Calculated properties

Ba2LaNbO6 [C2/m], (010) surface, 12.3 Å film by GGA-PBE => ionization energy 4.97 eV
Ga3As2Sb [I-4m2], (100) surface, 4.1 Å film by r2SCAN+D3(BJ) => ionization energy 5.02 eV
GeSb2SeTe3, 2D slab by GGA-PBE (remark: doubtful) => ionization energy 5.67 eV
6H-cadmium diiodide [P3m1], 2D slab, 2 layers by r2SCAN+D4 => ionization energy 6.58 eV
elemental silicon, (110) surface plane, 3.9 Å film, hydrogen-capped by GGA-PBEsol => ionization energy 5.12 eV
BaSrCl4 [P4/mmm], (101) surface plane, 4.1 Å film by PBEsol+D3 => ionization energy 6.84 eV
β-MgCl2 [P-3m1], sheet, 3 layers by rVV10 => ionization energy 8.14 eV
BiSb3Te6 [Pm], 2D slab, 2 layers by HSE06 hybrid DFT => ionization energy 4.90 eV